FeCo, (100)-oriented slab, ≈8 Å thick, Fe → Pt substitution at the outermost Fe sites; PBE+rVV10L; D(E) averaged from about 0.2 eV below to about 0.2 eV above EF 1.067 states/eV per atom; maximum site-projected spin moment 2.785 μB